| formula | symmetry | method | result |
|---|---|---|---|
| Eu$_{3}$MgTa$_{2}$O$_{9}$ | #164 | HSE06 | calculated smallest direct gap 2.01 eV |
| Ag$_{3}$Au$_{4}$Ge | #139 | r2SCAN | density of states at the Fermi level with spin-orbit coupling 0.28 per eV per atom |